Computed values

With r2SCAN meta-GGA, we obtain for a Ga atom (bonded to 4 O; 3.73 Å from the defect) at interstitial H (charge +1; as a hydroxyl; nearest metals Zn at 2.2 Å, Zn at 2.3 Å, In at 2.7 Å, In at 2.7 Å and In at 2.8 Å) in amorphous In-Ga-Zn oxide (In:Ga:Zn = 4:1:1) (remark: such values missed their lab check; a learned potential made the glass; includes a lasting rearrangement of the glass) a quadrupole coupling C_Q of ⁷¹Ga of -15.4 MHz and a field-gradient asymmetry η of 0.46.
Calculations on the reaction Hf* + 4 F* + 2 HCl(g) → Hf vacancy + HfF2Cl2(g) + 2 HF(g) at a top Hf atom (originally bonded to 5 F and 1 O) on amorphous HfO2 with 6.7 F per nm² (1.19 nm² cell) with ωB97M-V//r2SCAN+rVV10 (remark: r2SCAN+rVV10 missed its lab check on which materials etch; one patch of a glass that a learned potential made; the surface is metastable, as it has a lower form) yield an overall reaction energy per atom removed of 4.85 eV.
Calculations on a surface Si atom (bonded to 4 Si, and to Ti of the adsorbate; 1.6 Å below the adsorbate-free surface's top heavy atom) beside reacted TiI4 (split into I3Ti (on Si) and I (on Si)) on bare Si(100), with buckled dimers (p(2×2)) (coverage 0.85 per nm²) with PBEsol ΔSCF on r2SCAN+rVV10 geometries (remark: its lab check passed, but had no case like this; other products may be lower) yield a core-level Si 2p3/2 binding energy (from the vacuum level of the adsorbate-free surface, calibrated to one measured line) of 104.32 eV and a core-level Si 2p3/2 binding-energy shift (relative to the substrate's own line) of -0.02 eV.
With HSE06 hybrid DFT, we obtain for O vacancy near the amorphous SiO₂/amorphous InGaZnO₄ interface (5.6 Å into the amorphous SiO2 from interface 2, at a site bonded to 2 Si, Fermi level at the VBM of amorphous InGaZnO4, against O2 molecules) (remark: one site in one model; not converged with the cell's size; not checked against measurements) a formation energy (charge +2) of 0.14 eV.
Calculations on the reaction O-H* + RuCp2 → O-Ru(C5H5)* + CpH (RuCp2 = bis(cyclopentadienyl)ruthenium) on β-Si3N4(0001) with 6.0 OH and 6.0 NH per nm² (1.50 nm² cell) with r2SCAN+rVV10 (remark: the slab has a lower form) yield a H-C distance at the transition state (a bond that the reaction forms) of 1.12 Å, a Ru-O distance at the transition state (a bond that the reaction forms) of 2.85 Å, a O-H distance at the transition state (a bond that the reaction breaks) of 1.95 Å, a Ru-C distance at the transition state (a bond that the reaction breaks, shortest of 5) of 2.19 Å, a Ru-C distance at the transition state (a bond that the reaction breaks, longest of 5) of 2.42 Å and a lower bound on the transition state's imaginary frequency of 140 cm-1.
With rev-vdW-DF2, we obtain for CHNH₂* → NH₂* + CH* on Co(0001) (remark: not checked against measurements) a reaction energy (each species adsorbed separately) of -0.50 eV.
Calculations on a pair of neutral P and Bi atoms in vacuum (lowest electronic state found, the interaction energy over the bare nuclei's repulsion) with scalar-relativistic r2SCAN (remark: not checked against measurements; lacks spin-orbit coupling, which matters here) yield a screening function (1 Å apart) of 0.00863, a screening function (1.1 Å apart) of 0.00625, a screening function (1.2 Å apart) of 0.00454, a screening function (1.3 Å apart) of 0.00326, a screening function (1.4 Å apart) of 0.00229 and a screening function (1.5 Å apart) of 0.00153.
With HISS, we obtain for hydrogen interstitial defect in a-In-Zn-O, In/Zn = 2/1 (168-atom sample no. 2, Fermi level at the conduction band minimum, against ½H2) (remark: a learned potential made the glass; the activation energy is too high, to judge by measurements) a lowest formation energy plus long-range migration barrier (charge +1) of 0.05 eV.
Calculations on the reaction MoCp(CO)2(NO)* → MoCp(CO)2* + NO* on Mo(321) with harmonic transition-state theory on RPBE//rev-vdW-DF2 (remark: it probably has a faster way to split; only an estimate, as no saddle converged) yield a log10 of the forward rate constant in s⁻¹ (200 °C) of 9.0, a log10 of the forward rate constant in s⁻¹ (300 °C) of 9.9, a log10 of the forward rate constant in s⁻¹ (400 °C) of 10.5, a log10 of the backward rate constant in s⁻¹ (300 °C, per site at unit coverages) of 5.4 and a log10 of the reaction probability per collision from the gas (300 °C) of 0.0.
With HSE06 hybrid DFT, we obtain for Fe_Sn in rutile O₂Sn (#136) (charge 0, spin 2, about D2h symmetry, nucleus: Sn with 6 O at 2.05 to 2.12 Å, 3.7 Å from the atom with the most spin, mean of 4 alike) a net spin on the atom (in its Voronoi cell) of 0.003 electrons, a net s spin on the atom (in its PAW sphere) of 0.002 electrons, a net p spin on the atom (in its PAW sphere) of 0.002 electrons and a net d spin on the atom (in its PAW sphere) of -0.001 electrons.
Calculations on an AlN(101̄0) slab with 3.2 HCl per nm² adsorbed on its originally bare surface (0.93 nm² cell) with HSE06//r2SCAN+rVV10 yield a highest occupied level of the slab's upper half (relative to vacuum) of -7.62 eV and a lowest unoccupied level of the slab's upper half (relative to vacuum) of -3.14 eV.
With r2SCAN+rVV10, we obtain for an isolated slab with 6 metal-atom layers built from bulk P21/c Hf₀.₅Zr₀.₅O₂ in the (100) orientation (Hf and Zr in alternate planes, with 4 H2O taken up on each face per 27 Å² cell) (remark: not checked against measurements; some molecules are loosely bound and turn easily; sensitive to the arrangement of H) a mean bond length of O bound to 4 cations (at the face with the higher vacuum level) of 2.18 Å, a mean Bader charge of O bound to 4 cations (at the face with the higher vacuum level) of -1.35 e, a mean bond length of OH bound to 1 cation (at the face with the higher vacuum level) of 2.02 Å, a mean Bader charge of OH bound to 1 cation (at the face with the higher vacuum level) of -0.66 e, a mean bond length of OH bound to 2 cations (at the face with the higher vacuum level) of 2.12 Å and a mean Bader charge of OH bound to 2 cations (at the face with the higher vacuum level) of -0.67 e.
With r2SCAN meta-GGA, we obtain for a Zn atom (with a share of the trapped electrons; neighbours O at 2.00, 2.00 and 2.40 Å; nearest metal In at 2.61 Å; 3.88 Å from the defect) at interstitial H (charge -1; as a hydroxyl; nearest metals Zn at 2.3 Å, Ga at 2.3 Å, In at 2.6 Å, In at 2.8 Å and In at 2.8 Å) in low-density amorphous InGaZnO₄ (4.75 g/cm³) (remark: not checked against measurements; a learned potential made the glass; it may ionize in a larger cell; metals trap two of the electrons, and in HSE06 such forms are almost never as stable as charge +1; includes a lasting rearrangement of the glass; without the cell's charged background, about 0.2 eV higher per unit of positive charge; with the core hole its sign may differ) an initial-state Zn 1s binding-energy shift (relative to its element's mean in the defect-free film) of 0.66 eV and an initial-state Zn 1s binding-energy shift (relative to the same atom without the defect) of 0.54 eV.
With CCSD(T)//ωB97X-D3(BJ), we obtain for the gas-phase dissociative ionization e⁻ + AlH2(SMe) → AlH2 + SMe⁺ + 2 e⁻ (remark: not checked against measurements) a thermochemical threshold energy at 0 K of 13.12 eV.
Calculations on Cl substituting for Rh at the Σ3 (111)[11̄0] symmetric tilt grain boundary in RhAl with the CsCl structure (one solute atom per 0.61 nm²) with r2SCAN meta-GGA (remark: not checked against measurements; a lower, rearranged form isn't counted; the fracture surfaces are metastable) yield a Rice-Wang change in the work of separation per solute atom (negative if embrittling) (solute at its most stable site on either fracture surface) of -4.18 eV, a change in the work of separation per area (solute at its most stable site on either fracture surface) of -1.09 J/m² and a free-surface segregation energy from a substitutional site in bulk RhAl (negative if bound) (solute at its most stable site on either fracture surface) of -6.37 eV.
Calculations on an O atom (bonded to 4 In; 2.96 Å from the defect) at an O vacancy holding two H (charge 0; as two H on metals; the missing O was bonded to 3 In; nearest metals In at 2.0 Å, In at 2.2 Å, In at 2.5 Å, Zn at 2.6 Å and In at 3.6 Å) in amorphous 3:1:1 indium-gallium-zinc oxide with r2SCAN meta-GGA (remark: such values missed their lab check; a learned potential made the glass) yield a quadrupole coupling C_Q of ¹⁷O of -2.17 MHz and a field-gradient asymmetry η of 0.53.
Calculations on the aqueous conversion of [Cu(H2P2O7)(H2O)5] (octahedral, doublet, ligand bound by 1 phosphoryl O, protonated at phosphoryl O ×2) to [Cu(H2P2O7)(H2O)3] (square pyramidal, doublet, ligand bound by 2 phosphoryl O, protonated at phosphoryl O ×2) (balanced by liquid water; ligand, in any protonation state: pyrophosphate) with ωB97M-V/SMD//B3LYP-D4 with no outer waters (remark: not checked against measurements) yield a standard Gibbs energy change at 25 °C of -13.2 kJ/mol.
Calculations on polar orthorhombic (Pca21) ZrO2 with Ce on 6.25% of the cation sites ((001) film at 0% biaxial strain, one quasi-random Zr30Ce2O64 cell, uniform polarization reversal with the polar and spacer layers swapping roles) with r2SCAN meta-GGA (remark: the same calculation in r2SCAN+rVV10 missed its lab check; real films switch at far lower fields) yield an intrinsic coercive field from the path's steepest slope (forward) of 8.6 MV/cm and an intrinsic coercive field from the path's steepest slope (backward) of 8.3 MV/cm.
With ωB97M-V//PBE0-D3(BJ), we obtain for the gas-phase reaction Ti(NMe2)3(OiPr) → TiH(NMe2)3 + Me2CO (remark: not checked against measurements) a reaction enthalpy at 298 K of 205.6 kJ/mol, a Gibbs energy of reaction at 298 K and 1 bar of 155 kJ/mol, a Gibbs energy of reaction at 500 K and 1 bar of 118 kJ/mol and a Gibbs energy of reaction at 700 K and 1 bar of 81 kJ/mol.
Calculations on the aqueous equilibrium [Si(C3H2O4)(OH)3]⁻ + H2O ⇌ [Si(C3H2O4)(OH)4]²⁻ + H⁺ (ligand, in any protonation state: malonate) with r2SCAN-D4/SMD//B3LYP-D4 with no outer waters and a literature proton hydration energy (remark: the same calculation in ωB97M-V/SMD missed its lab check; the method's mean absolute error on like measurements is 4.0 log units) yield a pKa at 25 °C of 8.3.
With r2SCAN ΔSCF on r2SCAN+rVV10 geometries, we obtain for a Si atom (in Cl3Si; bonded to 3 Cl, and to Rh of the surface) of reacted SiCl4 (split into Cl3Si (on Rh) and Cl (on Rh)) on pristine rhodium (111) substrate (coverage 1.01 per nm²) (remark: its lab check passed, but had no case like this; other products may be lower) a core-level Si 2p3/2 binding energy (from the Fermi level, calibrated to one measured line) of 101.45 eV.
With RPBE//rev-vdW-DF2, we obtain for the reaction AlCl2I* → AlCl2* + I* on Al-terminated θ-CuAl2(001) (remark: this method puts whole depositions too far uphill) a reaction energy (each species adsorbed separately) of 0.05 eV.
Calculations on the reaction Ru(chd)(CO)3 → C9H7O3Ru* + H* (by C-H scission, on the surface's metal atoms; Ru(chd)(CO)3 = tricarbonyl(1,3-cyclohexadiene)ruthenium) at a full inhibitor layer of acetylacetone (enol) (bound by Hacac → C5H7O2* + ½ H2; 3.4 per nm²) on TiN(100) (clean surface) (1.78 nm² cell) with optB88-vdW//r2SCAN+rVV10 (remark: not checked against measurements; from a constrained structure, not a true saddle) yield a transition-state energy (relative to the separated reactants) of 4.61 eV and a shift of the transition-state energy by the inhibitor (inhibited less uninhibited surface, each at its best site) of 4.78 eV.
With HSE06 on r2SCAN+rVV10 geometries, we obtain for Al₀.₇₅Sc₀.₂₅N:Y (16.7 cat%), layered hexagonal structure with the layers fixed flat (clamped to the wurtzite phase's (0001) plane at -1% biaxial strain, one quasi-random Al28Sc12Y8N48 cell) (remark: not checked against measurements) a highest filled level relative to the wurtzite film's (aligned at the anions) of 1.11 eV and a lowest empty level relative to the wurtzite film's (aligned at the anions) of -0.75 eV.